Simulation summary

ωB97M(2)//PBE0-D3(BJ) run on gas-phase reaction InMe2(OiPr) + HF → InMe2F + iPrOH (remark: not checked against measurements) finished: ΔH(298 K) of reaction = -41.1 kJ/mol
ωB97M-V//ωB97X-D3(BJ) run on the gas-phase reaction HfCpCl3 + C6H5OH → Hf(OC6H5)CpCl2 + HCl, second reactant: a molecular model of a phenolic hydroxyl; surface modeled: an oxidised carbon mask, or a resist (remark: not checked against measurements) finished: molar reaction enthalpy Δ_rH at T = 298 K = 7.9 kJ/mol, Gibbs free energy change for the reaction at 100 °C and 1 bar = 23.8 kJ/mol, Gibbs free energy change for the reaction at 200 °C and 1 bar = 29.0 kJ/mol, Gibbs free energy change for the reaction at 300 °C and 1 bar = 34.3 kJ/mol, Gibbs free energy change for the reaction at 400 °C and 1 bar = 39.6 kJ/mol
ωB97M-V//PBE0-D3(BJ) run on the gas-phase reaction AlHCl2 → AlCl2 + H (remark: not checked against measurements) finished: enthalpy change for the reaction at 298 K = 357.0 kJ/mol
RPBE//PBE0-D3(BJ) run on gas-phase reaction cyclo[CH(CH2CH3)CH2CH2CH2CH2CH2] → cyclo[CH2CH2CH2CH2CH2CH] + C2H5 finished: enthalpy change for the reaction at 298 K = 299.9 kJ/mol
PW6B95-D3(BJ)//ωB97X-D3(BJ) run on the gas-phase protolysis MoF6 + CH3CH(CH3)OH → Mo(CH3CH(CH3)O)F5 + HF (remark: the same calculation in ωB97M-V missed its lab check on transition metals' reaction enthalpies) finished: molar reaction enthalpy Δ_rH at T = 298 K = -47.4 kJ/mol
ωB97M(2)//PBE0-D3(BJ) run on gas-phase reaction SiHMe3 + HF → SiMe3F + H2 finished: ΔH(298 K) of reaction = -139.8 kJ/mol
r2SCAN+rVV10//PBE0-D3(BJ) run on the gas-phase reaction Al(N(CH3)2)F2 → AlHF2 + CH3NCH2 (remark: not checked against measurements) finished: enthalpy change for the reaction at 298 K = 184.4 kJ/mol
PW6B95-D3(BJ)//ωB97X-D3(BJ) run on the gas-phase protolysis Al(N(CH3)2)3 + HI → Al(N(CH3)2)2I + HN(CH3)2 finished: molar reaction enthalpy Δ_rH at T = 298 K = -70.7 kJ/mol
r2SCAN+rVV10//PBE0-D3(BJ) run on gas-phase reaction CH3C(NH)NH2 → CH2C(NH)NH2 + H (remark: not checked against measurements) finished: enthalpy change for the reaction at 298 K = 377.6 kJ/mol
r2SCAN-D4//PBE0-D3(BJ) run on the gas-phase reaction PtCl2(CO)2 → PtCl(CO)2 + Cl (remark: not checked against measurements) finished: enthalpy change for the reaction at 298 K = 325.7 kJ/mol
ωB97M(2)//PBE0-D3(BJ) run on gas-phase reaction Mo(NtBu)2(NMe2)2 + SiH4 → Mo(NtBu)2H(NMe2) + SiH3(NMe2) (remark: not checked against measurements) finished: ΔH(298 K) of reaction = 14.0 kJ/mol
r2SCAN-D4//PBE0-D3(BJ) run on the gas-phase reaction Ga(OtBu)3 + NH3 → Ga(NH2)(OtBu)2 + tBuOH (remark: not checked against measurements) finished: ΔH(298 K) of reaction = 29.4 kJ/mol
CCSD(T)//ωB97X-D3(BJ) run on vapor-phase reaction of the trimethylenemethane complex Ru(TMM)(CO)2 with SiH4 yielding RuH(SiH3)(TMM)(CO)2, tmm: trimethylenemethane (remark: the same calculation in ωB97M-V missed its lab check on transition metals' reaction enthalpies; a species has a lower, rearranged form; the bond is only partly broken in the product) finished: molar reaction enthalpy Δ_rH at T = 298 K = -107.5 kJ/mol
rev-vdW-DF2//PBE0-D3(BJ) run on gas-phase reaction CH3C(CH3)NCCH → CH3C(CH2)NCCH + H finished: enthalpy change for the reaction at 298 K = 346.0 kJ/mol
ωB97M-V//PBE0-D3(BJ) run on gas-phase reaction Ga(iBu)Cl2 → GaHCl2 + Me2C=CH2 (remark: not checked against measurements) finished: ΔH(298 K) of reaction = 108.8 kJ/mol, reaction free energy at 298 K and 1 bar = 59 kJ/mol, reaction free energy at 500 K and 1 bar = 23 kJ/mol, reaction free energy at 700 K and 1 bar = -13 kJ/mol
ωB97M-V//PBE0-D3(BJ) run on gas-phase reaction GaH2(NHMe) → GaH3 + HN=CH2 (remark: not checked against measurements) finished: ΔH(298 K) of reaction = 156.7 kJ/mol, reaction free energy at 298 K and 1 bar = 114 kJ/mol, reaction free energy at 500 K and 1 bar = 86 kJ/mol, reaction free energy at 700 K and 1 bar = 58 kJ/mol